formula, space group, system, method, change in total magnetic moment of the cell on adding one B atom [μB]
tetragonal VNi₅Zn₂, I4/mmm, interstitial B, r²SCAN, 1.11
cubic Pd₇Au, Fm-3m, interstitial B, r²SCAN, -2.49